compound & space group & system & theory & remark & result \\
\hline
Mg4Te3SO16 & P-43m & - & HSE06 hybrid DFT & - & median energy of the optical transitions 11.75 eV \\
KTaS$_5$ & P2$_1$/c & - & HSE06 hybrid DFT & - & calculated widest gap near the Fermi level 2.427 eV; calculated gap between filled and empty levels 2.427 eV \\
LiOsCl6 & C2/m & neutral Li-on-Os antisite, 32-atom cell & vdW-DF2 & - & net spin moment of the cell 1 μB; largest spin moment on one atom 1.811 μB \\
ordered PtS$_{0.25}$SeTe$_{0.75}$ & P1 & Fe replacing Pt (next to 1 S, 1 Se and 4 Te), 1 in 8 & rVV10 & - & lattice constant a 3.888 Å; lattice constant b 6.688 Å; lattice constant c 11.38 Å; mean distance from the doped site to its 6 nearest neighbours 2.529 Å; change in volume per atom -1.525 % \\
Hf$_5$CuSb$_3$ & P6$_3$/mcm & - & vdW-DF-cx & - & density of states within about 0.4 eV of the Fermi level 0.565 states/eV per atom \\
Co$_2$Ru$_4$Ge$_2$Si & Amm2 & - & HSE06 hybrid DFT & doubtful: the cell isn't fully relaxed & density of states within about 0.4 eV of the Fermi level 0.404 states/eV per atom; spin polarisation near the Fermi level -10.20 %; largest spin moment on one atom 2.218 μB; energy of mixing from Ru6Ge2Si and Co6Ge2Si in the P-62m structure -205.2 meV/atom \\
TaPdNiTe3 & - & neutral Ta vacancy in a sheet, 36-atom cell, from the pure elements & vdW-DF-cx & doubtful: it includes the strain energy of another functional's geometry & formation energy 3.1 eV \\
Cs3RbK2Sb2 & P3m1 & Ca substituting for K (site 1 of 2), 1 in 8 & r2SCAN meta-GGA & - & lattice constant a 6.160 Å; lattice constant c 12.06 Å; mean distance from the doped site to its 3 nearest neighbours 3.338 Å; change in volume per atom -0.957 % \\